{"formula": "Sc5PdAl4", "sg": "P4/mmm", "xc": "r2SCAN", "Drude plasma energy ħΩ_p [eV]": 3.24, "root mean square (RMS) electron velocity on the Fermi surface [×10⁵ m/s]": 4.41, "ρ0λ product [×10⁻¹⁶ Ω m²]": 21.7, "minimum plasma frequency [eV]": 2.36, "largest intraband plasma frequency [eV]": 3.60, "resistivity × MFP along the best axis [×10⁻¹⁶ Ω m²]": 17.8}
{"formula": "Ti2NbP2", "sg": "P4/mbm", "xc": "r2SCAN", "Drude plasma energy ħΩ_p [eV]": 3.92, "root mean square (RMS) electron velocity on the Fermi surface [×10⁵ m/s]": 3.79, "ρ0λ product [×10⁻¹⁶ Ω m²]": 13.6, "minimum plasma frequency [eV]": 3.20, "largest intraband plasma frequency [eV]": 4.23, "resistivity × MFP along the best axis [×10⁻¹⁶ Ω m²]": 12.5}
{"formula": "Ba2MgSn6", "sg": "P-3m1, No. 164", "xc": "r2SCAN", "Drude plasma energy ħΩ_p [eV]": 4.45, "root mean square (RMS) electron velocity on the Fermi surface [×10⁵ m/s]": 7.64, "ρ0λ product [×10⁻¹⁶ Ω m²]": 20.8, "minimum plasma frequency [eV]": 2.55, "largest intraband plasma frequency [eV]": 5.14, "resistivity × MFP along the best axis [×10⁻¹⁶ Ω m²]": 15.8}
{"formula": "Ca2Pd3Ge2", "sg": "C2/m, No. 12", "xc": "r2SCAN", "Drude plasma energy ħΩ_p [eV]": 3.40, "root mean square (RMS) electron velocity on the Fermi surface [×10⁵ m/s]": 5.87, "ρ0λ product [×10⁻¹⁶ Ω m²]": 26.8, "minimum plasma frequency [eV]": 1.17, "largest intraband plasma frequency [eV]": 5.10, "resistivity × MFP along the best axis [×10⁻¹⁶ Ω m²]": 12.2}
{"formula": "Sr3Cu4Zn4", "sg": "C2/m", "xc": "r2SCAN", "Drude plasma energy ħΩ_p [eV]": 4.62, "root mean square (RMS) electron velocity on the Fermi surface [×10⁵ m/s]": 5.91, "ρ0λ product [×10⁻¹⁶ Ω m²]": 14.6, "minimum plasma frequency [eV]": 4.10, "largest intraband plasma frequency [eV]": 4.95, "resistivity × MFP along the best axis [×10⁻¹⁶ Ω m²]": 12.4}
{"formula": "Fe6CoSi", "sg": "P4/mmm, No. 123", "xc": "r2SCAN", "Drude plasma energy ħΩ_p [eV]": 5.21, "root mean square (RMS) electron velocity on the Fermi surface [×10⁵ m/s]": 4.81, "ρ0λ product [×10⁻¹⁶ Ω m²]": 11.6, "minimum plasma frequency [eV]": 5.01, "largest intraband plasma frequency [eV]": 5.59, "resistivity × MFP along the best axis [×10⁻¹⁶ Ω m²]": 11.2}
{"formula": "YMg2", "sg": "Fd-3m, No. 227", "xc": "r2SCAN", "Drude plasma energy ħΩ_p [eV]": 3.77, "root mean square (RMS) electron velocity on the Fermi surface [×10⁵ m/s]": 3.73, "ρ0λ product [×10⁻¹⁶ Ω m²]": 13.6}
{"formula": "HgVBr3", "sg": "P-1", "xc": "r2SCAN+U+rVV10", "Drude plasma energy ħΩ_p [eV]": 0.62, "root mean square (RMS) electron velocity on the Fermi surface [×10⁵ m/s]": 1.33, "ρ0λ product [×10⁻¹⁶ Ω m²]": 214, "minimum plasma frequency [eV]": 0.24, "largest intraband plasma frequency [eV]": 0.79, "resistivity × MFP along the best axis [×10⁻¹⁶ Ω m²]": 134}